DFT results

| Crystal | Symmetry | Case | Functional | Result |
|---|---|---|---|---|
| Y3PtO | Cmcm | - | Eliashberg theory (on r2SCAN's linear response, with PBEsol's spin-orbit correction) | Sommerfeld coefficient γ in r2SCAN, with any correction for spin-orbit coupling 11.99 mJ/(mol K²); superconducting temperature by anisotropic Eliashberg theory in r2SCAN, with any correction for spin-orbit coupling 1.3 K; electron-phonon coupling λ 0.54; superconducting temperature by isotropic Eliashberg theory 1.1 K; spread of the superconducting gap over the Fermi surface in r2SCAN, with any correction for spin-orbit coupling 64 %; London penetration depth without defects in r2SCAN, with any correction for spin-orbit coupling 105 nm |
| ZrRhSi | Pnma | spin-orbit: if heavy | r2SCAN with the coupling to phonons | Sommerfeld coefficient γ in r2SCAN, with any correction for spin-orbit coupling 6.50 mJ/(mol K²) |
| GeSc2Se | R-3m | - | r2SCAN with the coupling to phonons | Sommerfeld coefficient γ in r2SCAN, with any correction for spin-orbit coupling 1.57 mJ/(mol K²) |
| Li5Ba3Cd2 | P4/mbm | - | r2SCAN with the coupling to phonons | Sommerfeld coefficient γ in r2SCAN, with any correction for spin-orbit coupling 31.33 mJ/(mol K²) |
| PbRh2Th2 | P4/mbm | - | Eliashberg theory (on r2SCAN's linear response, with PBEsol's spin-orbit correction) | Sommerfeld coefficient γ in r2SCAN, with any correction for spin-orbit coupling 9.55 mJ/(mol K²); superconducting temperature by anisotropic Eliashberg theory in r2SCAN, with any correction for spin-orbit coupling 0.7 K; electron-phonon coupling λ in r2SCAN, with any correction for spin-orbit coupling 0.51; superconducting temperature by isotropic Eliashberg theory in r2SCAN, with any correction for spin-orbit coupling 0.7 K; London penetration depth without defects in r2SCAN, with any correction for spin-orbit coupling 75 nm; coherence length without defects in r2SCAN, with any correction for spin-orbit coupling 556 nm |
| Ga5Zr4 | I4/mmm | - | r2SCAN with the coupling to phonons | Sommerfeld coefficient γ in r2SCAN, with any correction for spin-orbit coupling 15.64 mJ/(mol K²) |
| AlBW MAB phase | - | - | Eliashberg theory (on r2SCAN's linear response, with PBEsol's spin-orbit correction) | Sommerfeld coefficient γ in r2SCAN, with any correction for spin-orbit coupling 1.58 mJ/(mol K²); superconducting temperature by anisotropic Eliashberg theory in r2SCAN, with any correction for spin-orbit coupling 0.0 K; electron-phonon coupling λ 0.24; superconducting temperature by isotropic Eliashberg theory 0.0 K; product of λ and the phonons' mean square energy in r2SCAN, with any correction for spin-orbit coupling 336 meV²; logarithmic mean energy of the phonons that couple in r2SCAN, with any correction for spin-orbit coupling 24.3 meV |
| B4Ta3 | Immm | - | Eliashberg theory (on r2SCAN's linear response, with PBEsol's spin-orbit correction) | Sommerfeld coefficient γ in r2SCAN, with any correction for spin-orbit coupling 5.69 mJ/(mol K²); superconducting temperature by anisotropic Eliashberg theory in r2SCAN, with any correction for spin-orbit coupling 0.5 K; electron-phonon coupling λ 0.39; superconducting temperature by isotropic Eliashberg theory in r2SCAN, with any correction for spin-orbit coupling 0.4 K; London penetration depth without defects in r2SCAN, with any correction for spin-orbit coupling 40 nm; coherence length without defects in r2SCAN, with any correction for spin-orbit coupling 1610 nm |
| In4MgPd | I4/mcm | - | r2SCAN with the coupling to phonons | Sommerfeld coefficient γ in r2SCAN, with any correction for spin-orbit coupling 7.68 mJ/(mol K²) |
| Ag5Sr2Zn5 | Pmmm | - | r2SCAN with the coupling to phonons | Sommerfeld coefficient γ in r2SCAN, with any correction for spin-orbit coupling 16.26 mJ/(mol K²) |
| S2Sc3Se2 | C2/m | - | r2SCAN with the coupling to phonons | Sommerfeld coefficient γ in r2SCAN, with any correction for spin-orbit coupling 7.77 mJ/(mol K²) |
| As2Sc3Se | Immm | - | r2SCAN with the coupling to phonons | Sommerfeld coefficient γ in r2SCAN, with any correction for spin-orbit coupling 5.19 mJ/(mol K²) |